PBEsol predicts that Ag$_{3}$LuBr$_{6}$ in R3, #146 has a mean electron mass of 0.24 electron masses. GLLB-SC predicts that MgZnHg$_{2}$S$_{4}$ in I-42m, #121 has a mean electron mass of 0.17 electron masses. PBEsol gives SrSiAs2 in I-42d a mean electron mass of 0.37 electron masses. r2SCAN predicts that Cs$_{2}$HgClBr$_{3}$ in Immm, #71 has a mean electron mass of 0.56 electron masses. PBEsol predicts that In$_{2}$GaAl$_{2}$As$_{5}$ in I-4m2, #119 has a mean electron mass of 0.04 electron masses. r2SCAN predicts that YAsO$_{2}$F$_{2}$ in P-4m2, #115 has a mean electron mass of 0.71 electron masses. MS1 predicts that MgZnGeO$_{4}$ in Cmc2$_{1}$, #36 has a mean electron mass of 0.27 electron masses. MGGAC predicts that CuK4RbO2Te in No. 123 has a mean electron mass of 1.27 electron masses.